scheelite-type BaMoO4 (I41/a), gap: HSE06, wavelength: 589, thickness: 500
functional: r²SCAN+U with independent particles and HSE06's gap
polarization anisotropy of the absorption onset: 0.03 eV
absorption coefficient at 589 nm: 0.00 per μm
photovoltaic efficiency limit for an absorber thickness of 500 nm: 0.0 %
high-frequency dielectric constant ε∞ in the independent-particle approximation: 3.74
reciprocal dispersive power: 32.9